DFT results

Q: What does HSE give for Si substituting for Ga (site 3 of 8) in Ga8Se5S3 (space group P3m1) (12.5% Si) (remark: doubtful)?
A: The calculated largest gap near EF is 0.715 eV, the total magnetization of the cell is 0.500 μ_B and the maximum spin magnetic moment on a single atom is 0.098 μ_B.